Calculated properties

We ran r²SCAN on Sc2ZrPdCu2Al3 (Amm2) and found that its interband ε2 (0.5 eV) is 78, its interband ε2 (0.75 eV) is 41, its interband ε2 (1 eV) is 29, its interband ε2 (1.25 eV) is 21, its interband ε2 (1.5 eV) is 19 and its interband ε2 (2 eV) is 17.
When monoclinic Br₆K₃Ti (P2₁/c, monoclinic) is calculated with r2SCAN+U+rVV10, the volume is 32 Å³/atom.
We ran r²SCAN on orthorhombic Nd₃O₇Os (Cmcm, orthorhombic) (remark: 4f levels left out; 4f moments left out) and found that its gap slope with pressure is -13.7 meV/GPa, its calculated gap slope with log volume is 1.84 eV, its calculated least direct gap slope with log volume is 1.67 eV, its log moment slope with log volume is 0.00 and its hydrostatic bulk modulus is 134 GPa.
When orthorhombic CrGa₃V₁₂ (Pmmm, orthorhombic) is calculated with r²SCAN, the resistivity times mean free path along worst axis is 22.6 ×10⁻¹⁶ Ω m² and the spin polarisation of current is -20 %.